r²SCAN run on Ti-Ir-Al compound Ti₄Ir₅Al (P4/mmm), 193Ir Mössbauer spectroscopy finished: average Mössbauer isomer shift (IS) referenced to iridium metal = 1.04 mm/s
r²SCAN run on vanadium nickel antimonide VNi₆Sb (P4/mmm) finished: rigidity modulus = 83.0 GPa, Young modulus = 220 GPa, negative ratio of transverse to axial strain = 0.32, density ρ = 9.27 g/cm³, inverse volume compressibility = 205 GPa, universal anisotropy = 0.37